{"formula": "Ta", "sg": "Im-3m", "case": "freestanding NW (wire axis ∥ [110], D = 0.83 nm), 14 atoms per repeat, 300 K, current along the wire", "xc": "PBEsol on rescaled r2SCAN geometries", "remark": "not checked against measurements; functionals differ widely on its moments", "ballistic conductance [G₀]": 5.98, "ballistic conductance per cross-sectional area [×10¹⁵ S/m²]": 0.869, "ratio to the bulk's ballistic conductance per area": 0.485, "ratio to the bulk's conductivity (at the same constant relaxation time)": 0.253}
{"formula": "Os", "sg": "P63/mmc", "case": "freestanding NW (wire axis ∥ [2-1-10], D = 1.23 nm), 23 atoms per repeat, 300 K, current along the wire", "xc": "RPBE on rescaled r2SCAN geometries", "remark": "not checked against measurements; functionals differ widely on its moments; its moments gain little, and may vanish with more k-points", "ballistic conductance (Fermi level shifted by -0.2 eV) [G₀]": 21.4, "ballistic conductance (Fermi level shifted by -0.1 eV) [G₀]": 20.7, "ballistic conductance (Fermi level shifted by +0.1 eV) [G₀]": 20.6, "ballistic conductance (Fermi level shifted by +0.2 eV) [G₀]": 19.9}
{"formula": "Pt", "sg": "Fm-3m", "case": "free-standing 1.48 nm diameter [100] nanowire, 45 atoms per repeat, 300 K, current along the wire", "xc": "r2SCAN on rescaled PBEsol geometries", "remark": "not checked against measurements; the k-mesh may miscount a channel", "ballistic conductance (Fermi level shifted by -0.2 eV) [G₀]": 21.0, "ballistic conductance (Fermi level shifted by -0.1 eV) [G₀]": 22.3, "ballistic conductance (Fermi level shifted by +0.1 eV) [G₀]": 21.1, "ballistic conductance (Fermi level shifted by +0.2 eV) [G₀]": 22.3}
{"formula": "RhAl", "sg": "Pm-3m", "case": "freestanding NW (wire axis ∥ [111], D = 1.33 nm), 54 atoms per repeat, as Al27Rh27, 300 K, current along the wire", "xc": "PBEsol on rescaled r2SCAN geometries", "remark": "not checked against measurements", "ballistic conductance (Fermi level shifted by -0.2 eV) [G₀]": 5.48, "ballistic conductance (Fermi level shifted by -0.1 eV) [G₀]": 5.02, "ballistic conductance (Fermi level shifted by +0.1 eV) [G₀]": 6.73, "ballistic conductance (Fermi level shifted by +0.2 eV) [G₀]": 3.97}